Simulation summary

InGaZnO4 in a low-density amorphous state at 5.53 g/cm³, O atom (bonded to 2 In, 1 Ga and 1 Zn; 3.61 Å from the defect) at an O vacancy (charge 0; the missing O was bonded to 2 In and 2 Zn; nearest metals In at 1.6 Å, In at 1.9 Å, Zn at 2.4 Å, Zn at 3.1 Å and Ga at 3.6 Å) | HSE06 on r²SCAN geometries (remark: such values missed their lab check; a learned potential made the glass) | ¹⁷O C_Q: 2.22 MHz
amorphous mixed oxide of indium, gallium and zinc in the atomic proportions 1:3:6, O atom (bonded to 2 Ga and 2 Zn; 3.07 Å from the defect) at an O vacancy holding one H (charge -1; as H on metal; the missing O was bonded to 1 In, 2 Ga and 1 Zn; nearest metals Ga at 1.7 Å, Ga at 1.7 Å, Zn at 1.9 Å, In at 2.6 Å and Ga at 3.2 Å) | LAK on r²SCAN geometries (remark: such values missed their lab check; a learned potential made the glass; metals trap two of the electrons, and in HSE06 such forms are almost never as stable as charge +1) | ¹⁷O C_Q: 2.57 MHz
amorphous mixed oxide of indium, gallium and zinc in the atomic proportions 4:2:3, O atom (bonded to 2 In and 1 Zn at 1.87 to 2.14 Å), pristine structure from quench run 3 | r²SCAN with semicore states (remark: such values missed their lab check; a learned potential made the glass) | ¹⁷O C_Q: 5.54 MHz
a-In2O3, O atom (bonded to 4 In; 3.50 Å from the defect) at an O vacancy holding one H (charge -1; as H on metal; the missing O was bonded to 3 In; nearest metals In at 1.8 Å, In at 1.9 Å, In at 2.2 Å, In at 3.5 Å and In at 3.5 Å) | LAK on r²SCAN geometries (remark: such values missed their lab check; a learned potential made the glass; it may ionize in a larger cell; metals trap two of the electrons, and in HSE06 such forms are almost never as stable as charge +1) | ¹⁷O C_Q: -1.91 MHz
amorphous mixed oxide of indium, gallium and zinc in the atomic proportions 2:1:1, O atom (bonded to 2 Ga and 2 Zn; 3.06 Å from the defect) at interstitial H (charge -1; as a hydroxyl; nearest metals Ga at 2.3 Å, Ga at 2.4 Å, Zn at 2.6 Å, Zn at 2.6 Å and Zn at 2.6 Å) | HSE06 on r²SCAN geometries (remark: such values missed their lab check; a learned potential made the glass; it may ionize in a larger cell; metals trap two of the electrons, and in HSE06 such forms are almost never as stable as charge +1) | ¹⁷O C_Q: 2.38 MHz
amorphous mixed oxide of indium, gallium and zinc in the atomic proportions 3:1:2, O atom (bonded to 3 In and 1 Ga; 3.64 Å from the defect) at an O vacancy (charge 0; the missing O was bonded to 2 In and 1 Ga; nearest metals In at 1.5 Å, In at 1.6 Å, Ga at 2.9 Å, Ga at 3.1 Å and In at 3.4 Å) | r2SCAN (remark: such values missed their lab check; a learned potential made the glass; it may ionize in a larger cell; includes a lasting rearrangement of the glass) | ¹⁷O C_Q: 2.47 MHz | quadrupolar asymmetry parameter ηQ: 0.87